DFT results

crystal & system & functional & remark & isotropic ¹⁷⁷Hf hyperfine coupling a [MHz] & axial ¹⁷⁷Hf hyperfine coupling b (A∥ = a + 2b) [MHz] \\
\hline
baddeleyite-type hafnia & Ti_Hf-F_i, charge -2, spin 1/2, about C1 symmetry, nucleus: Hf with 7 O at 2.02 to 2.27 Å, 3.34 Å from the atom with the most spin & r2SCAN on HSE06 geometries & hardly checked against measurements for such a metal; the isotropic part lacks core polarization & 3.50 & -0.15 \\